{"formula": "HfTaGaC", "sg": "P-3m1", "xc": "DFT (r2SCAN)", "formation energy [eV per atom]": -0.73}
{"formula": "Sc2TaBC", "sg": "C2", "xc": "hybrid DFT (HSE06)", "average volume per atom [Å^3/atom]": 15.4}